Simulation summary

When CaIr<sub>2</sub>ZnSi(100) surface (space group P4/nmm) (CaIr<sub>2</sub>ZnSi termination above CaIr<sub>2</sub>ZnSi) is calculated with r²SCAN, the change in distance of the outermost Ca atoms from the slab midplane on relaxation is -0.09 Å, the change in distance of the outermost Zn atoms from the slab midplane on relaxation is -0.04 Å and the change in distance of the outermost Si atoms from the slab midplane on relaxation is 0.03 Å. We ran r²SCAN+rVV10 on Ba<sub>3</sub>In<sub>2</sub>P<sub>4</sub>(110) surface (space group C2/c) (Ba termination above P) and found that its change in distance of the outermost Ba atoms from the slab midplane on relaxation is -0.17 Å. When SrLaCuSe<sub>3</sub>(010) surface (space group Cmcm) (a half-occupied layer of Sr termination above 2 Se) is calculated with r²SCAN+rVV10, the change in distance of the outermost Sr atoms from the slab midplane on relaxation is -0.61 Å. When the (001) surface of C6H6O4 (space group P21/m) (ending in H over H, C and 2 H) is calculated with r²SCAN+rVV10, the change in distance of the outermost H atoms from the slab midplane on relaxation is -0.01 Å. We ran r²SCAN+rVV10 on the (010) surface of C11H10Cl2CuIN2S2 (space group P-1) (ending in HCl over H) and found that its change in distance of the outermost Cl atoms from the slab midplane on relaxation is 0.06 Å and its change in distance of the outermost H atoms from the slab midplane on relaxation is -0.22 Å. When AgCu<sub>3</sub>F<sub>9</sub>(10-2) surface (space group P2<sub>1</sub>/m) (2 F termination above 2 F and AgF) is calculated with r²SCAN, the change in distance of the outermost F atoms from the slab midplane on relaxation is -0.07 Å. We ran r²SCAN on PrRh2P2(101) (space group No. 129) (top layer P, then Rh) and found that its change in distance of the outermost P atoms from the slab midplane on relaxation is -0.32 Å. We ran r²SCAN on Sm<sub>3</sub>InS<sub>6</sub>(010) surface (space group Pnnm) (Sm termination above S and S) and found that its change in distance of the outermost Sm atoms from the slab midplane on relaxation is -0.54 Å. When LuPd<sub>2</sub>Si<sub>2</sub>(101) surface (space group I4/mmm) (a half-occupied layer of Lu termination above Pd) is calculated with r²SCAN, the change in distance of the outermost Lu atoms from the slab midplane on relaxation is -0.43 Å. We ran r²SCAN+rVV10 on Tl<sub>4</sub>Nb<sub>2</sub>S<sub>11</sub>(010) surface (space group P-1) (S termination above Tl, S, S, S, Nb and S) and found that its change in distance of the outermost S atoms from the slab midplane on relaxation is -0.01 Å. We ran r²SCAN on Al<sub>2</sub>(CN<sub>2</sub>)<sub>3</sub>(01-12) surface (space group R-3c) (N termination above C) and found that its change in distance of the outermost N atoms from the slab midplane on relaxation is -0.19 Å. We ran r²SCAN on AlN(110) surface (space group Fm-3m) (AlN termination above AlN) and found that its change in distance of the outermost Al atoms from the slab midplane on relaxation is -0.14 Å and its change in distance of the outermost N atoms from the slab midplane on relaxation is -0.04 Å. When MgRh<sub>4</sub>(121) surface (space group I4/m) (MgRh<sub>4</sub> termination above MgRh<sub>4</sub>) is calculated with r²SCAN, the change in distance of the outermost Rh atoms from the slab midplane on relaxation is -0.10 Å and the change in distance of the outermost Mg atoms from the slab midplane on relaxation is 0.29 Å. When CoSb2-type RhP<sub>2</sub>(010) surface (P termination above Rh) is calculated with r²SCAN, the change in distance of the outermost P atoms from the slab midplane on relaxation is -0.01 Å. We ran r²SCAN on β-BiTaO<sub>4</sub>(01-1) surface (O termination above O and TaO) and found that its change in distance of the outermost O atoms from the slab midplane on relaxation is -0.59 Å. When palmierite-type Ba<sub>3</sub>(PO<sub>4</sub>)<sub>2</sub>(0001) surface (Ba termination above 3 O) is calculated with r²SCAN, the change in distance of the outermost Ba atoms from the slab midplane on relaxation is -0.14 Å. When the (100) surface of Ta3Al2C (space group P4132) (ending in half a plane of TaC over Al) is calculated with r²SCAN, the change in distance of the outermost Ta atoms from the slab midplane on relaxation is -0.28 Å and the change in distance of the outermost C atoms from the slab midplane on relaxation is -0.71 Å. We ran r²SCAN on Ga<sub>2</sub>GeSe(110) surface (space group I-42d) (Ga termination above GeSe) and found that its change in distance of the outermost Ga atoms from the slab midplane on relaxation is -0.51 Å. When the (110) surface of petedunnite (CaZnSi2O6) (space group C2/c) (ending in O (out of SiO2) over SiO (out of SiO2) and O) is calculated with r²SCAN, the change in distance of the outermost O atoms from the slab midplane on relaxation is -0.40 Å. When the (211) surface of W3Al (space group Pm-3n) (ending in W over WAl) is calculated with r²SCAN, the change in distance of the outermost W atoms from the slab midplane on relaxation is -0.25 Å. When the (101) surface of BaV4O9 (space group P2/c) (ending in half a plane of BaO5 over 2 O) is calculated with r²SCAN+U, the change in distance of the outermost Ba atoms from the slab midplane on relaxation is -0.30 Å. We ran r²SCAN on the (10-1) surface of Sr2HoRuO6 (space group P21/c) (ending in O over O and O) and found that its change in distance of the outermost O atoms from the slab midplane on relaxation is -0.34 Å. We ran r²SCAN on the (31-1) surface of Co3In2O8 (space group C2/m) (ending in 2 O over Co) and found that its change in distance of the outermost O atoms from the slab midplane on relaxation is 0.02 Å. When FeGe<sub>2</sub>(110) surface (space group Fm-3m) (a half-occupied layer of FeGe<sub>2</sub> termination above FeGe<sub>2</sub>) is calculated with r²SCAN, the change in distance of the outermost Fe atoms from the slab midplane on relaxation is -0.08 Å and the change in distance of the outermost Ge atoms from the slab midplane on relaxation is -0.10 Å.